Computed values

In5AlAsNSb4 [Pm, #6] was studied in r2SCAN+D3(BJ) (remark: doubtful: it includes the strain energy of another functional's geometry), where its E_mix (ref. In5AlAs2Sb4 and In5AlN2Sb4, both Pm) equals 19.89 meV atom⁻¹.